Calculated properties

With vdW-DF, we obtain for the (100) surface of CaRuAsF in P4/nmm (4.0 Å film) (remark: doubtful: it includes the strain energy of another functional's geometry) an E_surf of 1.1 J m⁻².
Calculations on a (11-20)-oriented rhombohedral Ca-Au-Al compound CaAu2Al surface in R-3m, no. 166 (6.7 Å film) with HSE (remark: doubtful: it includes the strain energy of another functional's geometry) yield an E_surf of 0.9 J m⁻².
Calculations on a (10-11)-oriented rhombohedral Y-Ti-Sn compound YTi6Sn4 surface in R-3m, no. 166 (9.6 Å film) with HSE (remark: doubtful: it includes the strain energy of another functional's geometry) yield an E_surf of 1.7 J m⁻².
Calculations on the (010) surface of Ag5In4 in P-1 (9.1 Å film) with HSE (remark: doubtful: it includes the strain energy of another functional's geometry) yield an E_surf of 0.7 J m⁻².
With GGA-PBEsol, we obtain for the (100) surface of orthorhombic IrGe (iridium germanide) in Pnma, no. 62 (8.3 Å film) an E_surf of 2.4 J m⁻².
With PET-MAD-S 1.6 (machine-learned potential), we obtain for a (010)-oriented monoclinic Ga4N3As surface in Cm, no. 8 (8.4 Å film) an E_surf of 0.6 J m⁻².
With HSE, we obtain for the (110) surface of Ta4Rh in I4/m (15.1 Å film) (remark: doubtful: it includes the strain energy of another functional's geometry) an E_surf of 3.6 J m⁻².
Calculations on a (100)-oriented monoclinic Cr-Ru compound CrRu2 surface in C2/m, no. 12 (9.3 Å film) with GGA-PBEsol yield an E_surf of 3.1 J m⁻².
Calculations on the (010) surface of ScZrGa4 in Imm2 (6.6 Å film) with HSE12 (remark: doubtful: it includes the strain energy of another functional's geometry) yield an E_surf of 1.6 J m⁻².
With GGA-PBEsol, we obtain for a (110)-oriented orthorhombic Sr-Sn compound SrSn4 surface in Cmcm, no. 63 (9.1 Å film) an E_surf of 0.6 J m⁻².
Calculations on the (010) surface of monoclinic Ir2MnTe6 (iridium manganese telluride) in C2/m, no. 12 (5.9 Å film) with GGA-PBEsol yield an E_surf of 1.0 J m⁻².
Calculations on a (110)-oriented orthorhombic ordered Ba0.5Sr0.5Al surface in Cmcm, no. 63 (13.1 Å film) with GGA-PBEsol yield an E_surf of 0.7 J m⁻².
Calculations on a (311)-oriented L1₂-ordered Pt3Ag surface (7.1 Å film) with r²SCAN yield an E_surf of 1.8 J m⁻².
With vdW-DF2, we obtain for the (110) surface of orthorhombic AgSnCrSe3 (silver tin chromium selenide) in Cmcm, no. 63 (10.8 Å film) (remark: doubtful: it includes the strain energy of another functional's geometry) an E_surf of 0.4 J m⁻².
Calculations on the (001) surface of orthorhombic K2Pd3Te4 (potassium palladium telluride) in Fmmm, no. 69 (20.2 Å film) with MACE-MPA-0 (machine-learned potential) yield an E_surf of 0.1 J m⁻².
Calculations on a (11-20)-oriented trigonal SrGeTeO6 surface in P312, no. 149 (5.1 Å film) with GGA-PBEsol yield an E_surf of 1.0 J m⁻².
With r²SCAN, we obtain for the (0001) surface of Au2SnSb2 in R-3m (8.0 Å film) an E_surf of 0.7 J m⁻².
With r²SCAN, we obtain for a (100)-oriented monoclinic K2HOCl surface in P21/m, no. 11 (12.1 Å film) an E_surf of 0.2 J m⁻².
With GGA-PBEsol, we obtain for a (11-20)-oriented hexagonal Ta4GaGeC2 surface in P-6m2, no. 187 (6.3 Å film) an E_surf of 2.7 J m⁻².
Calculations on the (100) surface of monoclinic Ca2AlF8 (calcium aluminum fluoride) in C2/m, no. 12 (8.8 Å film) with DFT-LDA yield an E_surf of 0.8 J m⁻².
Calculations on a (001)-oriented monoclinic SrPO3F surface in P21/c, no. 14 (10.3 Å film) with HSE yield an E_surf of 0.3 J m⁻².
Calculations on the (100) surface of orthorhombic HfNiGe (hafnium nickel germanide) in Pnma, no. 62 (6.4 Å film) with SG4 (remark: doubtful: it includes the strain energy of another functional's geometry) yield an E_surf of 2.5 J m⁻².
Calculations on the (010) surface of monoclinic Sc5ZrN6 (scandium zirconium nitride) in C2/m, no. 12 (9.5 Å film) with HSE (remark: doubtful: it includes the strain energy of another functional's geometry) yield an E_surf of 2.9 J m⁻².
With GGA-PBEsol, we obtain for the (110) surface of MgSc2Zn in P4mm (6.6 Å film) an E_surf of 1.1 J m⁻².